Computed values

Ra2FeThO6 (Fm-3m) by r²SCAN+U → states at Fermi level with spin-orbit coupling 0.16 per eV per atom